AgTlSnCl<sub>5</sub>F (space group P1)
functional: LAK
remark: doubtful: it includes the strain energy of another functional's geometry
energy relative to the composition-weighted average of AgTlSnF<sub>6</sub> and AgTlSnCl<sub>6</sub> in their P312 forms: -19.38 meV per atom